Calculations on YAlO3 (P3m1) with r2SCAN+rVV10 yield a calculated band gap Eg of 3.56 eV. Calculations on Zr4Al2CN (P-31m) with BLYP yield an electronic density of states near the Fermi level (within about 0.4 eV) of 0.366 states/eV per atom.